monoclinic InGa2TeSSe (Cm, No. 8) by r²SCAN+D3(BJ) -> directional harmonic mean hole mass ⟨1/mh*⟩⁻¹ 0.670 m₀, ΔE_mix vs. Cm InGa2Te2Se and Cm InGa2S2Se 10.35 meV per atom
tetragonal Hf4CoAg (101) surface (P4/mmm, No. 123), 9.1-Å-thick slab by MACE-MPA-0 (machine-learned potential) -> γ_surf 1.85 J/m²